r2SCAN ΔSCF on r2SCAN+rVV10 geometries gives a C atom (bonded to 3 H and N; one of 4 alike) of intact adsorbed Hf(NEtMe)4 on adsorbate-free Ru(0001) (surface coverage 0.63 nm⁻²) (remark: not checked against measurements) a core-level C 1s binding-energy shift (relative to C bonded to 3 H and N in gaseous Hf(NEtMe)4, a mean over 4 such atoms, after adding the adsorbate-free surface's work function) of -0.35 eV, an initial-state part of the C 1s shift (relative to C bonded to 3 H and N in gaseous Hf(NEtMe)4, a mean over 4 such atoms, after adding the adsorbate-free surface's work function) of 2.06 eV and a final-state (screening) part of the C 1s shift (relative to C bonded to 3 H and N in gaseous Hf(NEtMe)4, a mean over 4 such atoms, after adding the adsorbate-free surface's work function) of -2.41 eV.
DFT (LDA) gives the polar Pca2₁ phase of ZrO₂ with 6.25 cat.% Mg and 12.5 cat.% Ta (0 GPa, Zr₂₆Ta₄Mg₂O₆₄ quasirandom supercell, single configuration) an orientationally averaged static dielectric constant, clamped cell of 25.3, a κ along the long axis a (static, fixed strain) of 21.7, a constant-strain static dielectric constant, b-axis component of 27.7 and a clamped static relative permittivity along the polar axis c of 26.4.
hybrid DFT (HSE06) predicts that Cl_S–C_S in 2H-MoS₂ [P6₃/mmc] (2H polytype, at the measured lattice, charge 0, C3v symmetry, local vibrational mode: the 2nd highest of 2) has a mode frequency (harmonic) of 601 cm-1.
rev-vdW-DF2 gives an ordered monolayer of the carboxylic acid C11H5F17O2 (R-COOH → RCOO* + ½ H2, R = 1H,1H,2H,2H-perfluorodecyl) on bare NiAl(110) (2.47 molecules per nm², 2 per cell) (remark: this kind of calculation missed its lab check; such changes were mostly too negative) a change in work function after coating (Δφ) of -0.26 eV.
rev-vdW-DF2 predicts that CHCCCO* dissociation into CHCC* and CO* on Ir(100) (remark: this method missed its lab check) has an activation energy from the adsorbed reactant of 0.49 eV.
r2SCAN molecular dynamics predicts that the recoil ejection of Cl from the surface of initially clean Si(100)-p(2×2) (asymmetric dimers) with 8.5 Cl/nm² added (PKA: outermost Cl with 1 Cl–Si bond to the surface, E_PKA = 4.509 eV, direction: outward normal, cell: 1.18 nm², temperature: 0 K, one trajectory) (remark: may be off, as the trajectory didn't conserve energy well) has a ΔE_pot at 10.49 fs of 0.65 eV, a ΔE_pot at 23.27 fs of 1.61 eV, a ΔE_pot at 39.39 fs of 2.40 eV, a ΔE_pot at 105.2 fs of 2.88 eV, a ΔE_pot at 176.65 fs of 3.23 eV and a ΔE_pot at 243.97 fs of 2.94 eV.
HISS gives the P_S defect in zincblende ZnS (overall spin moment 0 μB when the defect charge is +3, 1 μB when it is +2) (remark: it has rearranged away from the named sites; a lower electronic state was found; one charge is never the lowest (negative U); one vibration describes it poorly; such barriers missed their lab check, and real ones can be far lower) a ΔE_b for e⁻ capture (Marcus), initial charge state +3 of 0.36 eV, a classical h⁺ capture barrier (CCD curve crossing, q_initial = +2) of 0.63 eV and a Marcus barrier height for hole trapping at the defect with charge +2 of 0.33 eV.
hybrid DFT (HSE06) gives C on Ge's site next to a vacancy of Ge in diamond-cubic Ge [Fd-3m] (at the measured lattice, charge -1, spin 1/2, about Cs symmetry, nucleus: Ge with 4 Ge at 2.44 to 2.45 Å, 6.43 Å from the atom with the most spin) (remark: sensitive to the k-mesh; the isotropic part lacks core polarization) a ⁷³Ge isotropic HF parameter a of -2.13 MHz and a ⁷³Ge anisotropic hf coupling A_aniso (A∥ = A_iso + 2A_aniso) of -0.61 MHz.
rev-vdW-DF2//r2SCAN+rVV10 predicts that the etch reaction BaF2(s) + 2 PMe3(g) → BaF2(PMe3)2(g) of BaF₂(s) [Fm-3m] (remark: only r2SCAN+rVV10 has a lab check's verdict) has an overall ΔE per removed atom of 2.62 eV.
RPBE//rev-vdW-DF2 gives the reaction HfF₄(g) + 5 SiHCl₃(g) → HfSi(cr) + 4 SiCl₃F(g) + H₂(g) + 3 HCl(g) (remark: this method missed its lab check, putting depositions too far uphill) a ZPE-uncorrected reaction energy (electronic energies only) of 2.72 eV, a ΔG at 200 °C with each gas at 1 bar of 1.76 eV, a ΔG at 300 °C with each gas at 1 bar of 1.57 eV and a ΔG at 400 °C with each gas at 1 bar of 1.38 eV.
DFT (r2SCAN) gives La migration by the vacancy mechanism in Ni2Al3 [P-3m1] (on Al's site, paired with a vacancy of Al) (remark: not checked against measurements; the host rearranges differently round the pair and the lone vacancy) a binding energy of the solute–vacancy pair (positive values mean binding) of 3.19 eV.
LDA on r2SCAN+rVV10 geometries gives a freestanding (001)-oriented ZrO₂ thin film 6 cation layers thick, cut from the ferroelectric orthorhombic Pca2_1 phase (polar c axis, 1×2 supercell, 2 OH⁻ adsorbed on the positive surface and as many H⁺ on the negative, 2 Y substituting for Zr and 1 O vacancy, all per 53 Å² cell, dopants in the central layers) (remark: not checked against measurements; the doped film is only metastable; includes a rearrangement of a face) an E_sol (from bixbyite Y₂O₃, releasing m-ZrO₂) of -0.131 eV per Y.
r2SCAN+rVV10 predicts that a single Si adatom on monolayer 1T-HfSe2 (remark: not checked against measurements; may depend on the cell and k-mesh) has an adatom binding energy relative to the free atom (negative = bound) of -2.298 eV.
HISS predicts that interstitial H in amorphous In2O3 (in cells of 150 atoms) (simulation cell of 150 atoms, sample ID 1, Fermi level at the conduction band bottom, energies vs. ½H₂) (remark: a learned potential made the glass; not checked against measurements; includes a lasting rearrangement of the glass) has an energy of formation at the most favourable site as a hydroxyl group with two neighbouring trapped electrons (charge -1) of -0.45 eV.
harmonic transition-state theory on optB88-vdW//rev-vdW-DF2 predicts that the reaction Co(CH3CH(CH2)CH3)(tmeda)Cl* → Co(tmeda)Cl* + CH3CH(CH2)CH3* on Al/Co-terminated CoAl(110) (tmeda: tetramethylethylenediamine) (remark: the same calculation in rev-vdW-DF2 missed its lab check on barriers; no saddle was found on the path; further bonds break past the saddle) has a log10 of the reverse rate constant in s⁻¹ at 300 °C, per site at unit coverages of 7.4.
DD-RSH-CAM gives the Mn_Zr defect in ordered PbZr₀.₅Ti₀.₅O₃ [R3m] a nearest-neighbor Mn-O distance (charge state +3) of 1.79 angstrom, an off-center distance of the Mn dopant, charge state +3 of 0.34 angstrom, a nearest-neighbor Mn-O distance (charge state 0) of 1.82 angstrom, an off-center distance of the Mn dopant, charge state 0 of 0.23 angstrom, a nearest-neighbor Mn-O distance (charge state -1) of 1.89 angstrom and an off-center distance of the Mn dopant, charge state -1 of 0.21 angstrom.